When a Zn atom (bonded to 4 O; 3.81 Å from the defect) at an O vacancy (charge 0; the missing O was bonded to 1 Ga and 2 Zn; nearest metals Ga at 1.5 Å, Zn at 1.5 Å, Zn at 2.2 Å, Zn at 3.2 Å and Zn at 3.6 Å) in amorphous ternary oxide containing gallium and zinc in a mole ratio of 1 to 5 is calculated with HSE06 on r²SCAN geometries (remark: such values missed their lab check; a learned potential made the glass), the ⁶⁷Zn quadrupolar coupling constant C_Q is 28.4 MHz.